Computed values

amorphous In-Ga-Zn oxide (In:Ga:Zn = 10:1:1), O atom (neighbours Ga at 1.86 Å (which has 4 O), In at 2.06 Å (5 O), In at 2.17 Å (3 O); 3.22 Å from the defect) at an O vacancy (charge 0; the missing O was bonded to 3 In; nearest metals In at 1.4 Å, In at 2.1 Å, In at 2.2 Å, In at 3.2 Å and In at 3.6 Å), 1 eV broadening, energy scale calibrated to ZnO's measured peak by r²SCAN with half a core hole (remark: such values missed their lab check; a learned potential made the glass) → leading-edge position of the O K-edge XAS at σ_abs = 0.25 Mb 531.28 eV, center of gravity of the O K-edge absorption from 528 to 548 eV 538.34 eV, X-ray absorption peak energy E_p (O K edge, 1st of 4 peaks) 535.1 eV, O K-edge NEXAFS peak energy (2nd peak out of 4) 537.6 eV, oxygen K-edge NEXAFS peak position (3rd peak out of 4) 539.1 eV, O K-edge XANES peak energy (peak 4 of 4) 540.4 eV
a-InGaZnO4, O atom (neighbours Zn at 1.90 Å (which has 3 O), Zn at 1.96 Å (4 O), In at 2.15 Å (6 O), In at 2.35 Å (6 O)), no defects, quench #8, broadening = 1 eV, energy calibrated to expt. ZnO peak by r²SCAN with half a core hole (remark: such values missed their lab check; a learned potential made the glass) → leading-edge position of the O K-edge XAS at σ_abs = 0.25 Mb 531.84 eV, center of gravity of the O K-edge absorption from 528 to 548 eV 538.65 eV, X-ray absorption peak energy E_p (O K edge, 1st of 4 peaks) 534.1 eV, O K-edge NEXAFS peak energy (2nd peak out of 4) 537.9 eV, oxygen K-edge NEXAFS peak position (3rd peak out of 4) 541.0 eV, O K-edge XANES peak energy (peak 4 of 4) 545.6 eV
amorphous In-Ga oxide (In:Ga = 1:1), O atom (neighbours Ga at 1.92 Å (which has 4 O), Ga at 2.09 Å (5 O), In at 2.25 Å (6 O), In at 2.28 Å (6 O)), defect-free, quenched sample 1, 1 eV broadening, energy scale calibrated to ZnO's measured peak by r²SCAN with half a core hole (remark: such values missed their lab check; a learned potential made the glass) → leading-edge position of the O K-edge XAS at σ_abs = 0.25 Mb 532.40 eV, center of gravity of the O K-edge absorption from 528 to 548 eV 538.54 eV, X-ray absorption peak energy E_p (O K edge, 1st of 3 peaks) 534.0 eV, O K-edge NEXAFS peak energy (2nd peak out of 3) 537.2 eV, oxygen K-edge NEXAFS peak position (3rd peak out of 3) 539.0 eV
amorphous In-Ga-Zn oxide (In:Ga:Zn = 1:3:6), O atom (neighbours Ga at 1.86 Å (which has 4 O), Zn at 1.96 Å (4 O), In at 2.15 Å (6 O); 2.49 Å from the defect) at an O vacancy (charge +2; the missing O was bonded to 1 Ga and 3 Zn; nearest metals Zn at 2.1 Å, Ga at 2.3 Å, Zn at 2.5 Å, Zn at 2.6 Å and Zn at 3.1 Å), 1 eV broadening, energy scale calibrated to ZnO's measured peak by r²SCAN with half a core hole (remark: such values missed their lab check; a learned potential made the glass; includes a lasting rearrangement of the glass) → leading-edge position of the O K-edge XAS at σ_abs = 0.25 Mb 531.58 eV, center of gravity of the O K-edge absorption from 528 to 548 eV 538.81 eV, X-ray absorption peak energy E_p (O K edge, 1st of 2 peaks) 537.2 eV, O K-edge NEXAFS peak energy (2nd peak out of 2) 545.5 eV
amorphous In-Ga-Zn oxide (In:Ga:Zn = 1:2:1), O atom (neighbours Ga at 1.81 Å (which has 4 O), Ga at 1.82 Å (4 O), Zn at 1.98 Å (4 O)), defect-free, quenched sample 4, 1 eV broadening, energy scale calibrated to ZnO's measured peak by r²SCAN with a full core hole (remark: such values missed their lab check; a learned potential made the glass) → leading-edge position of the O K-edge XAS at σ_abs = 0.25 Mb 532.84 eV, center of gravity of the O K-edge absorption from 528 to 548 eV 538.84 eV, X-ray absorption peak energy E_p (O K edge, 1st of 2 peaks) 537.2 eV, O K-edge NEXAFS peak energy (2nd peak out of 2) 541.3 eV
amorphous InGaZnO_x (In/Ga/Zn molar ratio 5/1/3), O atom (neighbours Zn at 1.89 Å (which has 3 O), In at 2.18 Å (5 O), In at 2.27 Å (5 O), In at 2.27 Å (5 O); 2.61 Å from the defect) at an O vacancy (charge +2; the missing O was bonded to 2 In and 2 Zn; nearest metals Zn at 2.3 Å, In at 2.6 Å, Zn at 2.8 Å, In at 2.8 Å and Ga at 3.1 Å), 1 eV line broadening, absolute energy scale set by the measured peak of ZnO by LAK with a full core hole on r²SCAN geometries (remark: such values missed their lab check; a learned potential made the glass; includes a lasting rearrangement of the glass) → leading-edge position of the O K-edge XAS at σ_abs = 0.25 Mb 531.88 eV, center of gravity of the O K-edge absorption from 528 to 548 eV 538.05 eV, X-ray absorption peak energy E_p (O K edge, 1st of 3 peaks) 533.2 eV, O K-edge NEXAFS peak energy (2nd peak out of 3) 536.2 eV, oxygen K-edge NEXAFS peak position (3rd peak out of 3) 539.9 eV
amorphous oxide of In and Ga in the atomic ratio 3:1, O atom (neighbours In at 2.11 Å (which has 6 O), In at 2.12 Å (5 O), In at 2.25 Å (5 O), In at 2.26 Å (6 O)), no defects, quench #1, broadening = 1 eV, energy calibrated to expt. ZnO peak by r²SCAN with half a core hole (remark: such values missed their lab check; a learned potential made the glass) → leading-edge position of the O K-edge XAS at σ_abs = 0.25 Mb 531.45 eV, center of gravity of the O K-edge absorption from 528 to 548 eV 538.48 eV, X-ray absorption peak energy E_p (O K edge, 1st of 4 peaks) 533.4 eV, O K-edge NEXAFS peak energy (2nd peak out of 4) 538.1 eV, oxygen K-edge NEXAFS peak position (3rd peak out of 4) 541.7 eV, O K-edge XANES peak energy (peak 4 of 4) 546.7 eV
amorphous InGaZnO_x (In/Ga/Zn molar ratio 1/1/4), O atom (neighbours Ga at 1.86 Å (which has 4 O), Zn at 1.93 Å (4 O), In at 2.28 Å (5 O), In at 2.63 Å (4 O); 2.73 Å from the defect) at an O vacancy (charge 0; the missing O was bonded to 2 In and 2 Zn; nearest metals In at 1.8 Å, In at 2.2 Å, Zn at 2.4 Å, Zn at 3.0 Å and Zn at 3.4 Å), 1 eV line broadening, absolute energy scale set by the measured peak of ZnO by LAK with a full core hole on r²SCAN geometries (remark: such values missed their lab check; a learned potential made the glass; it may ionize in a larger cell) → leading-edge position of the O K-edge XAS at σ_abs = 0.25 Mb 531.53 eV, center of gravity of the O K-edge absorption from 528 to 548 eV 537.80 eV, X-ray absorption peak energy E_p (O K edge, 1st of 2 peaks) 534.6 eV, O K-edge NEXAFS peak energy (2nd peak out of 2) 544.1 eV
amorphous In-Ga-Zn oxide (In:Ga:Zn = 3:1:2), O atom (of a hydroxyl; neighbours Zn at 1.99 Å (which has 5 O), In at 2.21 Å (6 O), In at 2.45 Å (6 O); H at 0.967 Å; 0.97 Å from the defect) at interstitial H (charge +1; as a hydroxyl; nearest metals Zn at 2.5 Å, Ga at 2.5 Å, In at 2.6 Å, In at 2.8 Å and In at 2.9 Å), 1 eV broadening, energy scale calibrated to ZnO's measured peak by r²SCAN with a full core hole (remark: such values missed their lab check; a learned potential made the glass) → leading-edge position of the O K-edge XAS at σ_abs = 0.25 Mb 533.52 eV, center of gravity of the O K-edge absorption from 528 to 548 eV 539.36 eV, X-ray absorption peak energy E_p (O K edge, 1st of 3 peaks) 535.7 eV, O K-edge NEXAFS peak energy (2nd peak out of 3) 538.5 eV, oxygen K-edge NEXAFS peak position (3rd peak out of 3) 545.1 eV
amorphous oxide of In and Zn in the atomic ratio 1:1, O atom (neighbours Zn at 1.92 Å (which has 4 O), In at 2.18 Å (6 O), In at 2.23 Å (5 O), In at 2.38 Å (3 O); 3.76 Å from the defect) at an O vacancy (charge 0; the missing O was bonded to 2 In and 1 Zn; nearest metals In at 1.7 Å, Zn at 2.0 Å, In at 2.2 Å, In at 3.1 Å and Zn at 3.8 Å), 1 eV line broadening, absolute energy scale set by the measured peak of ZnO by r²SCAN with a full core hole (remark: such values missed their lab check; a learned potential made the glass) → leading-edge position of the O K-edge XAS at σ_abs = 0.25 Mb 531.59 eV, center of gravity of the O K-edge absorption from 528 to 548 eV 538.14 eV, X-ray absorption peak energy E_p (O K edge, 1st of 4 peaks) 533.0 eV, O K-edge NEXAFS peak energy (2nd peak out of 4) 535.2 eV, oxygen K-edge NEXAFS peak position (3rd peak out of 4) 537.5 eV, O K-edge XANES peak energy (peak 4 of 4) 541.0 eV
amorphous In-Ga-Zn oxide (In:Ga:Zn = 4:1:1), O atom (neighbours In at 2.05 Å (which has 5 O), In at 2.08 Å (6 O), In at 2.11 Å (6 O)), defect-free, quenched sample 3, 1 eV broadening, energy scale calibrated to ZnO's measured peak by LAK with a full core hole on r²SCAN geometries (remark: such values missed their lab check; a learned potential made the glass) → leading-edge position of the O K-edge XAS at σ_abs = 0.25 Mb 531.44 eV, center of gravity of the O K-edge absorption from 528 to 548 eV 538.15 eV, X-ray absorption peak energy E_p (O K edge, 1st of 2 peaks) 533.2 eV, O K-edge NEXAFS peak energy (2nd peak out of 2) 536.8 eV
amorphous InGaZnO_x (In/Ga/Zn molar ratio 1/3/2), O atom (neighbours Ga at 1.89 Å (which has 3 O), Zn at 1.98 Å (4 O), Zn at 2.06 Å (5 O), Zn at 2.08 Å (5 O); 2.72 Å from the defect) at an O vacancy (charge 0; the missing O was bonded to 3 Ga; nearest metals Ga at 1.4 Å, Ga at 1.6 Å, Ga at 3.3 Å, Zn at 3.3 Å and Zn at 3.3 Å), 1 eV line broadening, absolute energy scale set by the measured peak of ZnO by r²SCAN with a full core hole (remark: such values missed their lab check; a learned potential made the glass) → leading-edge position of the O K-edge XAS at σ_abs = 0.25 Mb 531.76 eV, center of gravity of the O K-edge absorption from 528 to 548 eV 538.77 eV, X-ray absorption peak energy E_p (O K edge, 1st of 3 peaks) 534.7 eV, O K-edge NEXAFS peak energy (2nd peak out of 3) 536.5 eV, oxygen K-edge NEXAFS peak position (3rd peak out of 3) 538.8 eV
amorphous In-Ga-Zn oxide (In:Ga:Zn = 3:1:1), O atom (neighbours Ga at 1.89 Å (which has 4 O), Zn at 1.97 Å (3 O), Zn at 2.09 Å (5 O), In at 2.16 Å (5 O); 2.58 Å from the defect) at an O vacancy (charge +2; the missing O was bonded to 2 In and 2 Zn; nearest metals In at 2.2 Å, In at 2.3 Å, Zn at 2.4 Å, Zn at 2.8 Å and Zn at 3.0 Å), 1 eV broadening, energy scale calibrated to ZnO's measured peak by r²SCAN with half a core hole (remark: such values missed their lab check; a learned potential made the glass) → leading-edge position of the O K-edge XAS at σ_abs = 0.25 Mb 532.57 eV, center of gravity of the O K-edge absorption from 528 to 548 eV 538.81 eV, X-ray absorption peak energy E_p (O K edge, 1st of 2 peaks) 535.1 eV, O K-edge NEXAFS peak energy (2nd peak out of 2) 538.2 eV
amorphous InGaZnO_x (In/Ga/Zn molar ratio 4/2/3), O atom (neighbours Zn at 2.04 Å (which has 4 O), In at 2.16 Å (5 O), In at 2.25 Å (5 O), In at 2.27 Å (6 O); 2.88 Å from the defect) at an O vacancy (charge 0; the missing O was bonded to 2 In and 2 Ga; nearest metals Ga at 1.5 Å, Ga at 1.9 Å, In at 2.4 Å, In at 2.5 Å and Zn at 3.5 Å), 1 eV line broadening, absolute energy scale set by the measured peak of ZnO by r²SCAN with a full core hole (remark: such values missed their lab check; a learned potential made the glass; it may ionize in a larger cell) → leading-edge position of the O K-edge XAS at σ_abs = 0.25 Mb 531.51 eV, center of gravity of the O K-edge absorption from 528 to 548 eV 538.00 eV, X-ray absorption peak energy E_p (O K edge, 1st of 2 peaks) 533.0 eV, O K-edge NEXAFS peak energy (2nd peak out of 2) 536.7 eV
amorphous oxide of In and Zn in the atomic ratio 1:3, O atom (neighbours Zn at 1.88 Å (which has 4 O), Zn at 1.98 Å (4 O), Zn at 2.05 Å (4 O), In at 2.28 Å (6 O)), no defects, quench #3, broadening = 1 eV, energy calibrated to expt. ZnO peak by r²SCAN with half a core hole (remark: such values missed their lab check; a learned potential made the glass) → leading-edge position of the O K-edge XAS at σ_abs = 0.25 Mb 531.57 eV, center of gravity of the O K-edge absorption from 528 to 548 eV 538.80 eV, X-ray absorption peak energy E_p (O K edge, 1st of 4 peaks) 534.6 eV, O K-edge NEXAFS peak energy (2nd peak out of 4) 537.9 eV, oxygen K-edge NEXAFS peak position (3rd peak out of 4) 543.8 eV, O K-edge XANES peak energy (peak 4 of 4) 546.2 eV